Simulation summary

When tetragonal zirconium(IV) oxide (+1.5% (110) biaxial strain, out-of-plane dimension fixed) is calculated with GGA-PBE, the ⟨d$_{NN}$⟩ is 2.081 Å, the minimum first-shell distance around O is 2.081 Å and the first-shell O bond distance (max.) is 2.081 Å.
When MgCu2HfO4 (space group P-6m2) is calculated with PET-OMat-S (machine-learned potential), the bulk modulus B$_{0}$ is 132 GPa.